Calculated properties

formula; space group; functional; heat of formation [eV per atom]
cubic BeAl; Pm-3m, No. 221; MACE-MPA-0 (machine-learned potential); 0.30
hexagonal Sc2InP3; P-6m2, No. 187; DFT (r2SCAN); -0.99